First-principles data

Formula  Symmetry  System  Method  Remark  Electron band mass [m0]
ordered Hf0.75Zr0.25SSe  #6  sheet, layer count 2  DFT (PBE)  -  0.36
Pt2SnTiS2Se6  #8  -  LAK  doubtful  0.39